Q: What does DD-PBE0 on HSE06 geometries give for Mn on Ga's site next to Sc on Ga's site in wurtzite GaN [P63mc] (charge +1, spin 3/2, about Cs symmetry, nucleus: Ga with 4 N at 1.93 to 1.97 Å, 3.19 Å from the atom with the most spin, mean of 2 alike) (remark: the isotropic part lacks core polarization)?
A: The isotropic ⁶⁹Ga hyperfine coupling a is 28.5 MHz and the axial ⁶⁹Ga hyperfine coupling b (A∥ = a + 2b) is 2.05 MHz.

Task: estimate the HSE06 hybrid DFT result for a complex of an oxygen vacancy and lithium substituting for gallium in beta-Ga2O3 (charge +2, spin 1, on the Ga site with 4 O at a mean 1.84 Å and the O site with 3 Ga at a mean 1.91 Å, about Cs symmetry, nucleus: Ga with 4 O at 1.83 to 1.89 Å, 1.89 Å from the atom with the most spin, mean of 2 alike) (remark: the isotropic part lacks core polarization).
Answer: isotropic ⁶⁹Ga hyperfine coupling a -36.4 MHz and axial ⁶⁹Ga hyperfine coupling b (A∥ = a + 2b) 0.60 MHz

Q: What does r²SCAN on HSE06 geometries give for interstitial Pt in zinc-blende GaAs [F-43m] (charge +1, spin 1/2, about C1 symmetry, nucleus: Ga with 3 As at 2.40 to 2.57 Å and 1 Pt at 2.43 Å, 3.0 Å from the atom with the most spin) (remark: the isotropic part lacks core polarization; in a test radical the isotropic part was over 25% off the all-electron value)?
A: The isotropic ⁶⁹Ga hyperfine coupling a is 61.1 MHz and the axial ⁶⁹Ga hyperfine coupling b (A∥ = a + 2b) is 5.46 MHz.